| Formula | Symmetry | System | Theory | Remark | Result |
|---|---|---|---|---|---|
| Y2Ti4O11 | C2/c | holes | HSE06 with spin–orbit coupling | The holes are so heavy that they may hop rather than move in bands, which the calculation assumes | Seebeck coefficient at 300 K (doping 1e+18 per cm³) 724 μV/K; Seebeck coefficient at 300 K (doping 1e+19 per cm³) 526 μV/K; Seebeck coefficient at 300 K (doping 1e+20 per cm³) 328 μV/K; Seebeck coefficient at 300 K (doping 1e+21 per cm³) 140 μV/K |
| AgAlP2Se6 | C2 | electrons | HSE06 with spin–orbit coupling | - | Seebeck coefficient at 300 K (doping 1e+18 per cm³) -326 μV/K; Seebeck coefficient at 300 K (doping 1e+19 per cm³) -148 μV/K; Seebeck coefficient at 300 K (doping 1e+20 per cm³) -43 μV/K; Seebeck coefficient at 300 K (doping 1e+21 per cm³) -60 μV/K |
| beta-Ga2Se3 | Cc | conduction electrons | r²SCAN with spin–orbit coupling | - | Seebeck coefficient at 300 K (doping 1e+18 per cm³) -279 μV/K; Seebeck coefficient at 300 K (doping 1e+19 per cm³) -112 μV/K; Seebeck coefficient at 300 K (doping 1e+20 per cm³) -63 μV/K |
| CaSn5Te6 | C2/m | conduction electrons | r²SCAN with spin–orbit coupling | The undoped crystal's own electrons and holes change the coefficient by 10 μV/K or more up to 10¹⁸ per cm³ at 600 K and up to 10¹⁹ at 900 K, and the second set's often at heavier doping and lower temperature too. Those values hang on the gap, and on giving electrons and holes the same relaxation time. r2SCAN usually makes a gap too narrow. HSE06 gives these bands a gap of 0.51 eV | Seebeck coefficient at 300 K (doping 1e+18 per cm³) -290 μV/K; Seebeck coefficient at 300 K (doping 1e+19 per cm³) -193 μV/K; Seebeck coefficient at 300 K (doping 1e+20 per cm³) -127 μV/K; Seebeck coefficient at 300 K (doping 1e+21 per cm³) -38 μV/K |